a collision-limit estimate on ωB97M(2)//PBE0-D3(BJ) run on gas-phase reaction Al(iPr)3 → Al(iPr)2 + iPr (remark: not checked against measurements) finished: log10 of the upper-bound first-order rate constant (s⁻¹) in the high-pressure limit at 200 °C = -13.5, log10 of the upper-bound first-order rate constant (s⁻¹) in the high-pressure limit at 300 °C = -7.7, log10 of the upper-bound first-order rate constant (s⁻¹) in the high-pressure limit at 400 °C = -3.6
r²SCAN+rVV10 + harmonic transition-state theory on rescaled r²SCAN geometries and vibrations run on C1 Ta1 (No. 225), interstitial Cl diffusion, at rest Cl takes a site of C and pushes that atom out, under 1 bar each of HCl and H2, as if the solution stayed dilute and no compound formed (remark: not checked against measurements; the small cell strains the interstitial, raising its energy; the small cell strains the saddle, raising its energy; a lower path may have been missed) finished: log10 permeability in atoms/(m·s) at 100 °C = -153.4, log10 permeability in atoms/(m·s) at 400 °C = -77.4, log10 permeability in atoms/(m·s) at 800 °C = -42.2
GGA-PBEsol run on antipolar orthorhombic (Pbca) HfO2 with Ti on 6.25% of the cation sites, clamped to the polar phase's (111) plane at +2% biaxial strain, in its own lowest orientation, one quasi-random Hf30Ti2O64 cell (remark: not checked against measurements) finished: energy relative to the polar orthorhombic Pca2_1 film = 2.0 meV per formula unit
HSE run on beta-Si3N4 (P63/m), S on N's site, in its lowest form at each charge (remark: not checked against measurements) finished: lowest principal value of the elastic dipole tensor for q = -3, E_F = E_VBM (positive = expansive) = -10.3 eV, P_2 (principal elastic dipole components ordered P_1 ≤ P_2 ≤ P_3, positive = expansive), q = -3, E_F = E_VBM = -1.1 eV, P_max(q = -3, E_F = E_VBM), largest eigenvalue of the elastic dipole tensor (positive = expansion) = 23.6 eV